interstitial H near the orthorhombic HfO<sub>2</sub>(100)/amorphous SiO<sub>2</sub> interface, 6.4 Å into the amorphous SiO2 from interface 1, bonded to 1 O at charge +1, bonded to 1 Si at charge -1; TASK (remark: one site in one model; a metastable level in HSE06; the H stays a proton, with its electrons on the stack's own atoms; its depth differs with its charge; the same calculation in HSE06 missed its lab check); transition level above valence band of orthorhombic HfO2 (0/-1): 3.32 eV